β-Mg3As2 (P-3m1), carriers: holes | a calculation of masses (PBEsol's bands fitted to HSE06's, with spin-orbit coupling) | assured complexity factor of the holes in HSE06: 2.1 | least vertical distance from the holes' band to the next, near its edge, in HSE06: 0.42 eV